1. β-diniobium nitride, neutral missing nitrogen atom (site 1 of 2), cell size N_atoms = 27: PBEsol mean outward displacement of first-shell atoms from the defect site 0.015 Å, largest displacement of a host atom 0.019 Å
2. trigonal BaSr₂O₃ (barium strontium oxide) (space group No. 164), neutral missing oxygen atom (next to 6 Sr), cell size N_atoms = 24: PBEsol mean outward displacement of first-shell atoms from the defect site 0.091 Å, largest displacement of a host atom 0.092 Å
3. trigonal SnSi₅C₆ (space group No. 156), neutral missing carbon atom (site 5 of 6), cell size N_atoms = 48: PBEsol mean outward displacement of first-shell atoms from the defect site 0.009 Å, largest displacement of a host atom 0.140 Å
4. orthorhombic In₄PAsSb₂ (space group No. 25), neutral missing antimony atom (site 1 of 2), cell size N_atoms = 32: PBEsol mean outward displacement of first-shell atoms from the defect site -0.295 Å, largest displacement of a host atom 0.651 Å
5. aluminum nitride, neutral missing aluminum atom, cell size N_atoms = 36: PBE mean outward displacement of first-shell atoms from the defect site 0.200 Å, largest displacement of a host atom 0.221 Å
6. cubic ordered Ge₀.₁₂₅Sn₀.₈₇₅ (space group No. 215), neutral missing tin atom (next to 1 Ge and 3 Sn), cell size N_atoms = 32: PBE mean outward displacement of first-shell atoms from the defect site -0.549 Å, largest displacement of a host atom 0.600 Å
7. hexagonal TaNbCN (space group No. 186), neutral missing niobium atom, (0001)-oriented, in-plane biaxial strain of -0.8%, supercell size 32 atoms: PBEsol mean outward displacement of first-shell atoms from the defect site 0.018 Å, largest displacement of a host atom 0.195 Å
8. RhIr3O8 (space group Cmmm), neutral Rh-on-Ir antisite (site 1 of 2), 24-atom cell: LDA mean outward displacement of first-shell atoms from the defect site 0.007 Å, largest displacement of a host atom 0.012 Å
9. theta-TaN (space group P-6m2), neutral N vacancy, 36-atom cell: PBEsol mean outward displacement of first-shell atoms from the defect site 0.007 Å, largest displacement of a host atom 0.009 Å
10. LiGaTe2 (space group P-4m2), neutral Te vacancy, 32-atom cell: PBEsol mean outward displacement of first-shell atoms from the defect site -0.198 Å, largest displacement of a host atom 0.662 Å
11. RbCu4S3 (space group P4/mmm), neutral Cu vacancy, 32-atom cell: PBE mean outward displacement of first-shell atoms from the defect site -0.009 Å, largest displacement of a host atom 0.156 Å
12. rock-salt scandium arsenide, neutral missing arsenic atom, cell size N_atoms = 32: PBEsol mean outward displacement of first-shell atoms from the defect site 0.057 Å, largest displacement of a host atom 0.057 Å
13. trigonal ordered In₀.₅Al₀.₅N (space group No. 156), neutral missing aluminum atom, cell size N_atoms = 36: PBEsol mean outward displacement of first-shell atoms from the defect site 0.355 Å, largest displacement of a host atom 0.394 Å
14. monoclinic SnGe₃S₂Se₂ (space group No. 6), neutral germanium on the selenium site (site 1 of 3), cell size N_atoms = 32: rVV10 mean outward displacement of first-shell atoms from the defect site 0.011 Å, largest displacement of a host atom 0.231 Å
15. tetragonal copper(II) oxide (space group No. 131), neutral missing oxygen atom, cell size N_atoms = 32: PBE mean outward displacement of first-shell atoms from the defect site -0.149 Å, largest displacement of a host atom 0.153 Å
16. tetragonal zinc sulphide (space group No. 136), neutral missing zinc atom, cell size N_atoms = 32: PBEsol mean outward displacement of first-shell atoms from the defect site -0.064 Å, largest displacement of a host atom 0.125 Å
17. monoclinic Mo₄GaSe₄S₄ (space group No. 8), neutral missing molybdenum atom (next to 3 Mo, 3 S and 3 Se), cell size N_atoms = 26: PBEsol mean outward displacement of first-shell atoms from the defect site -0.051 Å, largest displacement of a host atom 0.263 Å
18. L1₁-ordered PtCu, neutral missing platinum atom, cell size N_atoms = 32: PBEsol mean outward displacement of first-shell atoms from the defect site -0.049 Å, largest displacement of a host atom 0.058 Å
19. orthorhombic RuIr₃O₈ (ruthenium iridium oxide) (space group No. 65), neutral missing oxygen atom (site 2 of 3), cell size N_atoms = 24: PBE mean outward displacement of first-shell atoms from the defect site -0.129 Å, largest displacement of a host atom 0.213 Å
20. monoclinic ordered Mg₀.₃₇₅Zn₀.₆₂₅O (space group No. 8), neutral magnesium on the zinc site (site 1 of 4), cell size N_atoms = 32: r²SCAN mean outward displacement of first-shell atoms from the defect site -0.011 Å, largest displacement of a host atom 0.029 Å
21. orthorhombic ordered Hf₀.₇₅Zr₀.₂₅O₂ (space group No. 38), neutral missing hafnium atom (site 1 of 2), cell size N_atoms = 24: r²SCAN mean outward displacement of first-shell atoms from the defect site 0.035 Å, largest displacement of a host atom 0.294 Å
22. tetragonal ordered MgS₀.₅Se₀.₅ (space group No. 115), neutral missing selenium atom, cell size N_atoms = 32: PBEsol mean outward displacement of first-shell atoms from the defect site -0.291 Å, largest displacement of a host atom 0.291 Å
23. trigonal SbTe₂ (space group No. 164), neutral missing antimony atom, cell size N_atoms = 27: PBEsol mean outward displacement of first-shell atoms from the defect site -0.034 Å, largest displacement of a host atom 0.050 Å
24. NbWSe4 (space group P-6m2), neutral Se vacancy (next to 3 Nb), 24-atom cell: r2SCAN+rVV10 mean outward displacement of first-shell atoms from the defect site 0.183 Å, largest displacement of a host atom 0.351 Å
25. orthorhombic germanium carbide (space group No. 44), neutral missing germanium atom (site 2 of 3), cell size N_atoms = 30: r²SCAN mean outward displacement of first-shell atoms from the defect site 0.258 Å, largest displacement of a host atom 0.262 Å
26. orthorhombic NbTi₃O₈ (niobium titanium oxide) (space group No. 65), neutral missing oxygen atom (site 3 of 3), cell size N_atoms = 24: r²SCAN mean outward displacement of first-shell atoms from the defect site 0.329 Å, largest displacement of a host atom 0.406 Å
27. tetragonal ordered PbTe₀.₅S₀.₅ (space group No. 123), neutral tellurium on the sulfur site, cell size N_atoms = 32: PBEsol mean outward displacement of first-shell atoms from the defect site 0.142 Å, largest displacement of a host atom 0.156 Å
28. rhombohedral WTiC₂ (tungsten titanium carbide) (space group No. 166), neutral missing tungsten atom, cell size N_atoms = 28: PBE mean outward displacement of first-shell atoms from the defect site 0.021 Å, largest displacement of a host atom 0.092 Å
29. Hf3TiS4Se4 (space group P3m1), neutral Se vacancy (site 1 of 4), 48-atom cell: PBE+D3(BJ) mean outward displacement of first-shell atoms from the defect site 0.047 Å, largest displacement of a host atom 0.047 Å
30. tetragonal Pb₂F₂ClBr (space group No. 99), neutral missing fluorine atom, cell size N_atoms = 24: PBEsol mean outward displacement of first-shell atoms from the defect site -0.028 Å, largest displacement of a host atom 0.074 Å
31. rhombohedral Sc₂GaAlO₆ (scandium gallium aluminum oxide) (space group No. 146), neutral missing aluminum atom, cell size N_atoms = 40: r²SCAN mean outward displacement of first-shell atoms from the defect site 0.249 Å, largest displacement of a host atom 0.349 Å
32. monoclinic ZrTa₂C₃ (zirconium tantalum carbide) (space group No. 10), neutral missing tantalum atom (site 3 of 3), cell size N_atoms = 24: r²SCAN mean outward displacement of first-shell atoms from the defect site 0.059 Å, largest displacement of a host atom 0.108 Å